| crystal | system | functional | remark | Φ_B,p at the metal/oxide interface [eV] |
|---|---|---|---|---|
| amorphous Al2O3 between (110)-oriented tungsten electrodes | interface 1 | PBEsol | one small model of the interface; the same calculation in HSE06 failed its lab check on electron barriers | 2.87 |
| a stack of amorphous HfO2 between Ru(0001) electrodes | interface 2 | LAK | one small model of the interface; the same calculation in HSE06 failed its lab check on electron barriers | 2.34 |
| a stack of amorphous HfO2 between Ti3AlC(001) electrodes | interface 2 | HSE06 | one small model of the interface; run without spin; this method failed its lab check on electron barriers | 4.69 |
| a-SiO2 film with TaN(001) top and bottom electrodes and 4.0 × 10¹⁴ extra O atoms/cm² | interface 2 | r²SCAN | one small model of the interface; the same calculation in HSE06 failed its lab check on electron barriers | 3.41 |
| stack of monoclinic HfO2(001) between TaN(001) electrodes | interface 2 | LAK | one small model of the interface; the same calculation in HSE06 failed its lab check on electron barriers | 4.32 |
| a stack of amorphous HfO2 between TiN(001) electrodes with 5.2 more O per nm² | interface 1 | LAK | one small model of the interface; the same calculation in HSE06 failed its lab check on electron barriers | 2.15 |
| a stack of monoclinic ZrO2(010) between TiN(001) electrodes with 5.5 more O per nm² | interface 2 | r²SCAN | one small model of the interface; the same calculation in HSE06 failed its lab check on electron barriers | 2.64 |
| stack of orthorhombic Hf0.5Zr0.5O2 between TiN(111) electrodes with 5.6 more O per nm² | interface 2 | PBEsol | one small model of the interface; the same calculation in HSE06 failed its lab check on electron barriers | 3.24 |
| amorphous SiO2 between (111)-oriented platinum electrodes | interface 2 | LAK | one small model of the interface; run without spin; the same calculation in HSE06 failed its lab check on electron barriers | 2.84 |
| amorphous HfO2 between (110)-oriented tungsten electrodes | interface 2 | PBEsol | one small model of the interface; the same calculation in HSE06 failed its lab check on electron barriers | 2.94 |
| amorphous Al2O3 between (110)-oriented molybdenum electrodes | interface 1 | PBEsol | one small model of the interface; the same calculation in HSE06 failed its lab check on electron barriers | 2.52 |
| TiN-electrode MIM stack, TiN(001)/a-Ta2O5/TiN(001) | interface 2 | HSE06 | one small model of the interface; this method failed its lab check on electron barriers | 3.96 |